Simulation summary

Crystal  Theory  Remark  Result
a-Si0.8Be0.2O1.8/GaN interface  r²SCAN with hybrid band edges  a learned potential made the glass  hole barrier height 1.857 eV
crystalline Be/a-HfO2 stack, with 2 O/nm² at the interface  r²SCAN with HSE06 band edges  a learned potential made the glass; doubtful  hole Schottky barrier 4.116 eV
CdCr on amorphous Al2O3  r²SCAN with HSE06 band edges  a learned potential made the glass; doubtful  hole Schottky barrier 4.438 eV
a-Sm0.7Sr0.3O1.35/4H-SiC interface  r²SCAN with hybrid band edges  a learned potential made the glass; 4f levels left out  hole barrier height 2.031 eV
crystalline Ti3Au/a-ZrO2 stack, with 4.5 O/nm² at the interface  r²SCAN with HSE06 band edges  a learned potential made the glass; doubtful  hole Schottky barrier 4.189 eV
crystalline ZrN/a-ZrO2 stack, with 2 O/nm² at the interface  r²SCAN with HSE06 band edges  a learned potential made the glass; doubtful  hole Schottky barrier 4.09 eV
crystalline Mo/a-Al2O3 stack, with 4.5 O/nm² at the interface  r²SCAN with HSE06 band edges  a learned potential made the glass; doubtful  hole Schottky barrier 3.792 eV
crystalline HfN/a-ZrO2 stack, with 2 O/nm² at the interface  r²SCAN with HSE06 band edges  a learned potential made the glass; doubtful  hole Schottky barrier 4.318 eV